Computed values

According to SevenNet-l3i5 (machine-learned potential), MoFe₂GaN (P4/mmm) has a bulk elastic modulus of 257 GPa.
According to DFT-PBEsol, Zr₂VMo₃N₆ (P312) has a bulk elastic modulus of 321 GPa.
According to SG4, MgHgO₂ (R3̄m) has a bulk elastic modulus of 103 GPa.
According to PET-OMAD-S (machine-learned potential), KNaCdSnS₄ (I4̄) has a bulk elastic modulus of 27 GPa.
According to MACE-MPA-0 (machine-learned potential), Ag₃Si (Cmmm) has a bulk elastic modulus of 82 GPa.
At the DFT-PBEsol level, InAlGa₂P₂Bi₂ (Amm2) shows a bulk elastic modulus of 55 GPa.
At the DFT-PBEsol level, Nb₄B₂SnAs (P6̄m2) shows a bulk elastic modulus of 182 GPa.
At the DFT-PBEsol level, Zr₂NiSb (Amm2) shows a bulk elastic modulus of 135 GPa.
At the MACE-MPA-0 (machine-learned potential) level, SrAgNiZn (R3m) shows a bulk elastic modulus of 45 GPa.
According to DFT-PBEsol, Sr₂Cu₂HfSe₅ (C2/m) has a bulk elastic modulus of 53 GPa.
At the DFT-PBEsol level, Zr₂InAl (P4/mmm) shows a bulk elastic modulus of 107 GPa.
According to PET-OMAD-S (machine-learned potential), TiMo₃N₄ (P6̄m2) has a bulk elastic modulus of 317 GPa.
According to MACE-MPA-0 (machine-learned potential), Ti₂VB₆ (P6/mmm) has a bulk elastic modulus of 302 GPa.
At the PET-MAD-S 1.6 (machine-learned potential) level, LiAsN₂ (I4̄2d) shows a bulk elastic modulus of 109 GPa.
At the DFT-PBEsol level, ZrSiC₂ (P3m1) shows a bulk elastic modulus of 165 GPa.
According to MACE-MPA-0 (machine-learned potential), Sc2NiGa (P4/mmm) has a bulk elastic modulus of 84 GPa.
According to DFT-PBEsol, Be5Sc (P6/mmm) has a bulk elastic modulus of 111 GPa.
At the DFT-r2SCAN level, Hf₂ZrTe₃H₆ (Cm) shows a bulk elastic modulus of 93 GPa.
According to DFT-PBEsol, AuAgCu₂ (P4/mmm) has a bulk elastic modulus of 156 GPa.
According to PET-OMat-S (machine-learned potential), Hf₂Nb₂Ga (I4/mmm) has a bulk elastic modulus of 125 GPa.
At the rVV10 level, TlSnSe3 (P-31m) shows a bulk elastic modulus of 28 GPa.
At the PET-OMat-S (machine-learned potential) level, LuHf₂Ir₃Co₃In₃ (Imm2) (remark: not the ground state) shows a bulk elastic modulus of 156 GPa.
At the DFT-HSE06 level, Ni₂Sn (Fd3̄m) shows a bulk elastic modulus of 149 GPa.
At the DFT-PBEsol level, CaAg3Ga (I4mm) shows a bulk elastic modulus of 71 GPa.
At the DFT-HSE06 level, MgSc₂In (Cmcm) shows a bulk elastic modulus of 64 GPa.
At the DFT-PBEsol level, NbPtSi (P6₃mc) shows a bulk elastic modulus of 203 GPa.
At the PET-MAD-S 1.6 (machine-learned potential) level, TiZrSn2As2 (P4mm) shows a bulk elastic modulus of 102 GPa.
According to DFT-HSE06, Cd₃Sn (Pm3̄m) has a bulk elastic modulus of 49 GPa.
At the DFT-PBEsol level, In₃GaAlSb₅ (Cm) shows a bulk elastic modulus of 46 GPa.
At the HSEsol level, CaLaAuGa (F4̄3m) shows a bulk elastic modulus of 60 GPa.
According to MACE-MPA-0 (machine-learned potential), PdCu6Zn (P4/mmm) has a bulk elastic modulus of 132 GPa.
According to PET-OMat-S (machine-learned potential), Ta₂W₂Co (I4/mmm) (remark: not the ground state) has a bulk elastic modulus of 234 GPa.